Calculated properties

[PBE+U] TlMnHf2F11 (C2/m): cell parameter a = 9.658 angstrom, lattice parameter b = 7.320 angstrom, unit cell dimension c = 7.787 angstrom, lattice angle β of the conventional cell = 115.0 °
[r2SCAN] SnC (P63mc): lowest Γ-point phonon frequency excluding acoustic modes (imaginary reported as negative) = 58.63 cm-1
[r2SCAN+D4] Mg2C (Fm-3m) (remark: doubtful): hole eff. mass (directional harmonic avg.) = 0.387 m_0
[PBE+D3(BJ)] Ta2NiS5 (Cmcm), under biaxial strain of +0.5% in the (010) plane: atomic volume = 19.1 Å^3/atom